Computed values

Sr₃Cr(BO₃)₃ (space group R3̄, no. 148) by r2SCAN+U => magnitude of e²qQ/h at the B site 2.70 MHz, highest ν_NQR(B) 1.36 MHz
Cs2RbIF6 (space group P-1) by r2SCAN meta-GGA => magnitude of e²qQ/h at the Rb site 31.6 MHz, highest ν_NQR(Rb) 16.4 MHz, V_zz at the I nucleus -215 ×10²¹ V/m², asymmetry parameter of the electric field gradient at I 0.00, magnitude of e²qQ/h at the I site 3570 MHz, highest ν_NQR(I) 1071 MHz
Ba₄ONF₂ (space group P2/m, no. 10) by r2SCAN meta-GGA => magnitude of e²qQ/h at the N site 0.223 MHz, highest ν_NQR(N) 0.174 MHz
Na2ThF6 (space group P321) by r2SCAN meta-GGA => magnitude of e²qQ/h at the Th site 108 MHz, highest ν_NQR(Th) 32.3 MHz